DFT results

Compound, Space group, Case, Theory, Remark, Emission width at 0 K (electron capture at charge +3) [eV]
monoclinic hafnium dioxide, "P2_1/c, no. 14", "Mo in an interstitial position, total magnetic moment 1 μB for q = +3 and 2 μB for q = +2, metastable configuration at q = +3", DD-r2SCAN, such values missed their lab check, 0.53